Q: What does HSE06 give for In3Sc2N5 in C2/m?
A: The theoretical smallest direct gap is 2.847 eV.

Q: What does LDA give for NaBaCdSb in F-43m?
A: The bulk modulus is 31 GPa.

Q: What does vdW-DF-cx give for a sheet of GeSeTe (-0.5% biaxial strain in its plane) (remark: doubtful)?
A: The work function is 5.28 eV.

Q: What does r²SCAN give for Ag2SnSe3 in Cmc21 (-1.5% (001) biaxial strain)?
A: The lattice constant a is 12.60 Å, the lattice constant b is 7.332 Å, the lattice constant c is 7.135 Å, the density is 5.758 g/cm³, the mean distance to the nearest neighbour is 2.556 Å and the shortest distance from Ag to its first shell of neighbours is 2.608 Å.
Measurements on Ag2SnSe3 (cubic) find a density of 7.05 g/cm³ (synthesized at 6.5 GPa and 1000 C, X-ray density).

Task: estimate the HSE06 result for Zr6FeCd5 in Immm (external pressure of 2 GPa).
Answer: volume 20.2 Å³/atom

Task: estimate the HSE06 result for V3Nb2Al in P4/mmm.
Answer: lowest optical phonon at the zone centre (negative if imaginary) 85.65 cm⁻¹

Q: What does GGA-PBEsol give for Ta2CoCu in I4/mmm?
A: The lowest optical phonon at the zone centre (negative if imaginary) is 90.79 cm⁻¹.

Q: What does MACE-MPA-0 (machine-learned potential) give for CuFeO2 in C2/m (+1.2% (001) biaxial strain) (remark: doubtful)?
A: The energy relative to the unstrained cell is 2.332 meV/atom and the mean in-plane stress, positive in tension is 2.543 GPa.